FeC2N2S2 (C2/m), +1.5% uniaxial strain along [100] by r2SCAN+rVV10 (remark: not the ground state) → avg. transverse strain εT -0.358 %